Calculated properties

Q: What does r2SCAN meta-GGA give for La2PdZnAs2O2 (P-4m2) (+1.6% biaxial strain in the (110) plane)?
A: The lowest optical phonon at the zone centre (negative if imaginary) is 45.96 cm⁻¹.